DFT results

We ran DFT-r2SCAN on monoclinic Bi1 O3 Sc1 [No. 9] (+3% biaxial strain parallel to (001), zero out-of-plane strain) (remark: without LO-TO splitting) and found that its maximum zone-center phonon frequency (no LO-TO splitting) is 625 cm-1.